Ba-Pd-Bi compound BaPdBi2 (Cmcm); r²SCAN; electronic density of states near the Fermi level (within about 0.2 eV) 0.331 states/eV per atom; polycrystalline shear modulus in the Voigt-Reuss-Hill approximation 19.37 GPa; VRH-averaged elastic modulus E 51.67 GPa; VRH Poisson's ratio 0.334; longitudinal sound velocity vl (polycrystalline) 2.966 km s⁻¹; transverse sound velocity vt of the polycrystalline aggregate 1.482 km s⁻¹
Sc-Pt-Ni-Ga compound ScPtNiGa (P-6m2); GGA-PBEsol; electronic density of states near the Fermi level (within about 0.2 eV) 0.660 states/eV per atom; polycrystalline shear modulus in the Voigt-Reuss-Hill approximation 47.09 GPa; VRH-averaged elastic modulus E 127.8 GPa; second-order elastic constant C11 213.8 GPa; second-order elastic constant C12 138.7 GPa; second-order elastic constant C13 102.9 GPa
PtCd3 (P4/mmm); r²SCAN; electronic density of states near the Fermi level (within about 0.2 eV) 0.312 states/eV per atom; polycrystalline shear modulus in the Voigt-Reuss-Hill approximation 14.79 GPa; VRH-averaged elastic modulus E 41.91 GPa; second-order elastic constant C11 102.0 GPa; second-order elastic constant C12 70.46 GPa; second-order elastic constant C13 79.11 GPa
Ti-V-Ni compound TiVNi (I4mm); DFT-LDA; electronic density of states near the Fermi level (within about 0.2 eV) 1.121 states/eV per atom; Fermi-surface average of vF 2.287 10⁵ m/s
LiIn2SbS2 (I-4m2), fixed LiIn2AsS2 cell; vdW-DF-cx; electronic density of states near the Fermi level (within about 0.2 eV) 0.099 states/eV per atom
Ga4NAs3 (Pmm2); DFT-LDA; electronic density of states near the Fermi level (within about 0.2 eV) 0.037 states/eV per atom
La2YMg (Pmmm); AM05; electronic density of states near the Fermi level (within about 0.2 eV) 1.188 states/eV per atom; Fermi-surface average of vF 2.532 10⁵ m/s
calcium cobalt oxide (CaCo2O6) (P-31m), fixed CaIr2O6 cell; HSE; electronic density of states near the Fermi level (within about 0.2 eV) 0.304 states/eV per atom; spin polarization near the Fermi level -100 %; maximum local spin moment 0.749 μ_B
Nb-Rh compound NbRh (P4/mmm), shear strain of +2.4% between the [100] and [001] directions; SCAN; electronic density of states near the Fermi level (within about 0.2 eV) 0.772 states/eV per atom; Fermi-surface average of vF 6.365 10⁵ m/s; strain energy per atom 2.847 meV/atom; shear stress τ 2.443 GPa
La-Pd-Au-Ag compound LaPdAuAg (R3m); DFT-LDA; electronic density of states near the Fermi level (within about 0.2 eV) 0.419 states/eV per atom; Fermi-surface average of vF 5.285 10⁵ m/s
Rh-Co compound Rh3Co (Pm-3m); r2SCAN+SOC; electronic density of states near the Fermi level (within about 0.2 eV) 0.966 states/eV per atom; maximum local spin moment 2.254 μ_B; magnitude of the largest atomic orbital magnetic moment 0.086 μ_B
V-Rh-Zn compound VRhZn (P4/nmm); vdW-DF3-opt2 (remark: doubtful: the average over energy may be far from the value at the Fermi level itself, and can even change the other way); electronic density of states near the Fermi level (within about 0.2 eV) 0.672 states/eV per atom